- Mg₂CdHgSe₄ (Pm), +0.5% equibiaxial strain in (100): r2SCAN volume 29.0 A^3/atom
- CdSc₄P₄S (R3m): PBEsol effective mass of electrons 2.90 m0
- Ir₅RhSi₄ (C2/m), +1.2% equibiaxial strain in (001): r2SCAN computed electronic band gap 0.00 eV
- Na₃LiSr₂O₄ (Cm), -1% equibiaxial strain in (100): r2SCAN frequency of the lowest Γ-point optical mode (negative values denote imaginary frequencies) 100.3 1/cm, average high-frequency dielectric constant 3.111, static refractive index n(0) averaged over directions 1.764
- CdHg₆S₇ (R3m): Stillinger-Weber (force field) elastic modulus C44 23.61 GPa, Poisson's ratio (Hill) 0.328, longitudinal wave velocity of the polycrystalline aggregate 3.752 km/s, transverse sound velocity v_t of the polycrystalline aggregate 1.901 km/s, Debye temperature (elastic) 216.7 K
- AlSbSiS (P3m1): rev-vdW-DF2 (remark: without LO-TO splitting) highest optical phonon frequency at Γ 471 1/cm
- NbS (P6̄m2): r2SCAN electrical resistivity at 300 K 18.6 μΩ cm
- SnSi₆C (P3m1), at a pressure of 10 GPa: PBEsol computed electronic band gap 0.00 eV
- Ta3MoAl2C2 (P3m1): PBEsol elastic modulus C33 328.9 GPa, elastic modulus C44 160.0 GPa, Poisson's ratio (Hill) 0.237, longitudinal wave velocity of the polycrystalline aggregate 5.914 km/s, transverse sound velocity v_t of the polycrystalline aggregate 3.472 km/s, Debye temperature (elastic) 477.0 K
- Cd2SnZn2Te5 (Imm2): MACE-MPA-0 (machine-learned potential) volume 35.9 A^3/atom
- MgCdZnSe₃ (P1): GW (G0W0 from PBE) computed E_g (direct) 2.482 eV
- SrAg₂Te₂ (P3̄m1): r2SCAN volume 29.5 A^3/atom
- Fe₃CuNi₂Ge₂ (Fmmm): PBEsol volume 11.4 A^3/atom
- Sc₄Sb₃Se (Pm3̄m): HSE12s DOS within ~0.2 eV of E_F 0.238 states/eV per atom
- MgZn₄Se₅ (I4̄): HSE06 computed electronic band gap 2.65 eV
- RbNaPtC₂ (P3m1): PET-MAD-S 1.6 (machine-learned potential) (remark: without LO-TO splitting) highest optical phonon frequency at Γ 1797 1/cm